Formula; Case; Method; Remark; Thermodynamic energy threshold E_thr at 0 K [eV]
gas-phase dissociative electron attachment e⁻ + BH(OEt) → B(OEt)⁻ (as loosely held pieces) + H; -; B2GP-PLYP-D3(BJ)//ωB97X-D3(BJ); not checked against measurements; 1.51
gas-phase ion-pair formation e⁻ + SiH2(iPr) → SiH2⁻ + iPr⁺ + e⁻; -; PBE0-D3(BJ)//ωB97X-D3(BJ); not checked against measurements; 8.68
O⁻ production by DEA to gas-phase BiOCl with BiCl as the neutral fragment; -; PBE0-D3(BJ)//ωB97X-D3(BJ); not checked against measurements; 1.88
the gas-phase dissociative ionization e⁻ + SeOF → SeF⁺ + O + 2 e⁻; -; CCSD(T)//ωB97X-D3(BJ); not checked against measurements; 14.11
appearance of Cl⁺ from gaseous NbF2Cl3 under electron impact (co-products: NbF2Cl2 + 2 e⁻); -; PBE0-D3(BJ)//ωB97X-D3(BJ); not checked against measurements; 16.18
gas-phase dissociative electron attachment e⁻ + Mn(MeCp)(CO)2 → Mn(CO)2 + MeCp⁻; -; PBE0-D3(BJ)//ωB97X-D3(BJ); "not checked against measurements; a ground state's spin is unsure"; 1.76
electron-impact ion-pair formation from gas-phase GeBr2I2 giving GeBrI2⁺ and Br⁻; -; ωB97M-V//ωB97X-D3(BJ); not checked against measurements; 7.45
electron-induced heterolytic cleavage C5F12 → CF3CFCF2CF2CF3⁺ + F⁻ with isomerization of the cation in the gas phase; parent molecule: perfluoropentane; B2GP-PLYP-D3(BJ)//ωB97X-D3(BJ); not checked against measurements; 10.74
dissociative (e,2e) ionization of gas-phase Sb(NH2)2 to NH2⁺ and neutral Sb(NH2); -; ωB97M-V//ωB97X-D3(BJ); "not checked against measurements; a ground state's spin is unsure"; 13.72
dissociative electron ionisation of an isolated Co(CO)2(NO) molecule into Co(CO)(NO)⁺, neutral CO and 2 outgoing electrons; -; r2SCAN-D4//ωB97X-D3(BJ); not checked against measurements; 9.70
appearance of H⁺ from gaseous IrH3 under electron impact (co-products: IrH2 + 2 e⁻); -; CCSD(T)//ωB97X-D3(BJ); not checked against measurements; 16.82
the gas-phase ion-pair formation e⁻ + Mo(CO)3(PMe3) → Mo(CO)3⁻ + PMe3⁺ + e⁻; -; ωB97M-V//ωB97X-D3(BJ); not checked against measurements; 8.42